Within r²SCAN, Zr5TaSi4 (space group P4/m) (remark: 29% if the elements aren't told apart) is found to have a share of the equilibrium shape on its main form of face of 22 %.
Within r²SCAN+rVV10, Sc5SbSe4 (space group Immm) (remark: 99% if the elements aren't told apart) is found to have a share of the equilibrium shape on its main form of face of 68 %.